First-principles data

crystal  case  theory  remark  result
the reaction Ru(EtCp)(dmpd)* + O* → Ru(dmpd)* + cyclo[C(CH2CH3)CHCH(O)CHCH]* on Ru(10-11)  dmpd: 2,4-dimethylpentadienyl  harmonic transition-state theory on r2SCAN+rVV10//rev-vdW-DF2  the same calculation in rev-vdW-DF2 missed its lab check on barriers; only an estimate, as no saddle converged  log10 k_fwd (s⁻¹ per site, unit coverages) at 200 °C -2.6; log10 k_fwd (s⁻¹ per site, unit coverages) at 300 °C 0.2; log10 k_fwd (s⁻¹ per site, unit coverages) at 400 °C 2.1; log10 kb (s⁻¹ per site, unit coverages) at 300 °C -19.9
CH3OH* dissociation into CH2OH* + H* on the Ir(211) surface at an acac coverage of 1.6 nm⁻²  1.82 nm² cell, acac: acetylacetonate  harmonic transition-state theory on optB88-vdW//rev-vdW-DF2  the same calculation in rev-vdW-DF2 missed its lab check on clean surfaces' barriers; the layer has a lower arrangement that the search missed; the layer rearranges into a higher form than its reference, and a lower one may exist; the search may have missed a lower arrangement of the layer  log10 k_fwd (s⁻¹) at 200 °C 6.1; log10 k_fwd (s⁻¹) at 300 °C 7.1; log10 k_fwd (s⁻¹) at 400 °C 7.9; log10 kb (s⁻¹ per site, unit coverages) at 300 °C 2.4